| crystal | system | functional | remark | shortest bond from adsorbate I to surface Ni [Å] | I-I bond length within the adsorbate [Å] |
|---|---|---|---|---|---|
| I2 adsorbed on Ni/Si-terminated NiSi(111) precovered with 13.0 O per nm² | 1.16 nm² cell | rev-vdW-DF2 | the surface itself rearranges; the layer rearranges into a lower form than its reference; an adsorbed state may be short-lived; the layer has a lower arrangement that the search missed; may include a further rebuilding of the surface | 2.72 | 2.73 |